Simulation summary

[r2SCAN+rVV10//rev-vdW-DF2] the reaction Ru(EtCp)(dmpd)(g) + 14 (CH3)2NNH2(g) → Ru(s) + 14 CH3NCH2(g) + 14 HCN(g) + 24 H2(g), dmpd: 2,4-dimethylpentadienyl (remark: this method missed its lab check, putting depositions too far uphill): E_elec(products) − E_elec(reactants) = 30.76 eV, Gibbs free energy of reaction at 200 °C and 1 bar partial pressure of each gas = -1.91 eV, Gibbs free energy of reaction at 300 °C and 1 bar partial pressure of each gas = -7.27 eV, Gibbs free energy of reaction at 400 °C and 1 bar partial pressure of each gas = -12.70 eV
[rev-vdW-DF2] reaction AlH3(N(CH3)3)(g) + MoO2Br2(g) → Mo(s) + 1/2 AlBr3(g) + 1/2 AlBr(g) + HCN(g) + 2 CO(g) + 11/2 H2(g) (remark: this method missed its lab check, putting depositions too far uphill): E_elec(products) − E_elec(reactants) = 5.43 eV, Gibbs free energy of reaction at 200 °C and 1 bar partial pressure of each gas = -0.42 eV, Gibbs free energy of reaction at 300 °C and 1 bar partial pressure of each gas = -1.42 eV, Gibbs free energy of reaction at 400 °C and 1 bar partial pressure of each gas = -2.43 eV